DFT results

When a bilayer of MoSiGeN4 (N-Ge-N-Mo-N-Si-N from the bottom) on MoSiGeN4 (N-Si-N-Mo-N-Ge-N from the bottom) with its upper layer shifted 5/12 of the cell's long diagonal from AbBcBbA AbBcBbA stacking (sites lettered from the bottom, anions in capitals, AbBcBbA BcCaCcB is at 1/3) is calculated with r²SCAN+rVV10 (remark: not checked against measurements), the energy relative to AbBcBbA BcCaCcB stacking is 8.57 meV per unit cell, the interlayer spacing between the facing atomic planes is 2.889 Å and the electrostatic potential step (vacuum above minus below) is 61.2 mV.
When an O vacancy near the o-HfO2(100)/a-SiO2 interface (4.4 Å from interface 1 in a-SiO2, coordinated by 2 Si) is calculated with HISS (remark: one site in one model; a metastable level in HSE06; the same calculation in HSE06 missed its lab check), the transition level above valence band of orthorhombic HfO2 (+1/0) is 4.99 eV.